DFT results

compound	space group	theory	formation energy [eV per atom]
BaCu$_{3}$Mn$_{4}$O$_{12}$	Im$\bar{3}$, No. 204	PBE+U	-1.67
ordered HgS$_{0.5}$Se$_{0.5}$	P$\bar{4}$m2, No. 115	DFT-PBE	-0.33
YSnPBr	R3m, No. 160	rVV10	-1.01
Sc2BiAl3O9	Cmmm	DFT-PBE	-2.58
D019 MoRh3	P63/mmc	SevenNet-0 (machine-learned potential)	-0.31
copper gallium sulfide (CuGaS$_{2}$)	R$\bar{3}$m, No. 166	SevenNet-l3i5 (machine-learned potential)	-0.31
Li2TaNbO6	R-3	DFT-PBE	-2.65
KInSe2	P-4m2	WC	-0.77